DFT results

We ran r2SCAN+U+rVV10 on Ni2CrCl6 (Pnnm) and found that its formation energy is -1.1 eV per atom. When EuIrSi2 (Cmcm) is calculated with r2SCAN, the largest atomic moment is 6.70 μB, the magnetisation is 0.00 T, the size of the spin polarisation at Fermi level is 0.0 % and the lead of parallel spins over the best other order is -18 meV per magnetic atom. We ran r2SCAN+U on LaNiO2 (C2/m) and found that its volume is 18 Å³ per atom. When AgCu2TaTe4 (P-42m) is calculated with r2SCAN+D3, the formation energy is -0.3 eV per atom. We ran HSE06 on BaCu4SnSe4 (Amm2) and found that its volume is 23 Å³ per atom. We ran PBE on LaB3C3 (Pm-3n) and found that its magnetic moment is 0.0 μB per atom. We ran r2SCAN+rVV10 on tetragonal ZrOS (P4/nmm) and found that its density is 5.64 g/cm³, its energy above competing phases is 8 meV/atom and its cohesive energy is 6.81 eV/atom. Measurements on ZrOS (cubic, P213) find a density of 4.87 g/cm³. When CuTi2O5 (Cc) is calculated with r2SCAN+U, the volume is 10 Å³ per atom. We ran G₀W₀@r2SCAN, before the exciton on Ca(OH)Br (P63mc) and found that its calculated band gap by G0W0, before the exciton is 7.28 eV. We ran r2SCAN+U on CrTaOF5 (P1) and found that its calculated least direct gap is 1.95 eV. When ReO3-type AlF3 is calculated with r2SCAN+rVV10, the density is 3.02 g/cm³ and the cohesive energy is 5.49 eV/atom. In experiments on AlF3 (R-3c), the cohesive energy is 2067.5 kJ/mol (298.15 K, enthalpy of atomisation at 298 K). In experiments on AlF3 (trigonal, R-3c), the density is 3.1 g/cm³. When Tl2PbZrSe4 (C2/c) is calculated with r2SCAN, the calculated band gap is 1.0 eV. When FeOsO4 (I41md) is calculated with r2SCAN+U, the largest altermagnetic splitting is 0.78 eV, the mean altermagnetic splitting is 0.180 eV and the lead of the best altermagnetic order over the best other is 81.3 meV per magnetic atom. When Li5CuS3 (I-4m2) is calculated with HSE06, the calculated least direct gap is 3.56 eV. We ran r2SCAN on Li5Ga2Al3O10 (C2/m) and found that its formation energy is -2.6 eV per atom. We ran r2SCAN+U on CoScF6 (P-1) and found that its formation energy is -3.2 eV per atom. We ran r2SCAN on Mn4FeSb4 (P63/mmc) and found that its volume is 20 Å³ per atom. When ZrNbAs (P4/nmm) is calculated with r2SCAN, the volume is 18 Å³ per atom. When YOCl (R-3m) is calculated with HSE06, the calculated least direct gap is 6.28 eV. We ran HSE06+D3 on Mg3SbAs (P63mc) and found that its formation energy is -0.6 eV per atom. When Rb2TiTeS2 (Cmcm) is calculated with HSE06 with spin-orbit coupling, the excess of the least direct gap over the band gap by HSE06 with spin-orbit coupling is 0.00 eV and the narrowing of HSE06's band gap by spin-orbit coupling is 0.04 eV. When AcAuAl (Imm2) is calculated with r2SCAN, the volume is 26 Å³ per atom. We ran r2SCAN on CrFe2Co2B5 (P21/m) and found that its volume is 8 Å³ per atom. When LiTaS2 (P-6m2) is calculated with r2SCAN, the density is 6.50 g/cm³, the energy above competing phases is 45 meV/atom and the cohesive energy is 5.26 eV/atom. We ran r2SCAN+U on KCr3O8 (C2/m) and found that its largest atomic moment is 2.30 μB, its magnetisation is 0.00 T and its lead of parallel spins over the best other order is -6.2 meV per magnetic atom. When Cs2CaScBr6 (R3m) is calculated with r2SCAN+rVV10, the density is 4.03 g/cm³, the energy above competing phases is 10 meV/atom and the cohesive energy is 3.78 eV/atom. When Ba2(SeO3)(SeO4) (P21/m) is calculated with r2SCANh, the formation energy is -1.9 eV per atom. We ran HSE06 on Fe2GaMoO6 (R3) and found that its calculated least direct gap is 1.41 eV and its density is 6.00 g/cm³. When SiF (R-3m) is calculated with r2SCAN+rVV10, the calculated band gap is 0.5 eV. We ran PBE on ScAsO4 (Cmmm) and found that its calculated band gap is 0.8 eV. When CuBePdS3 (P42mc) is calculated with r2SCAN, the volume is 17 Å³ per atom. When Na2Li2PbO4 (C2) is calculated with r2SCAN, the calculated band gap is 1.4 eV.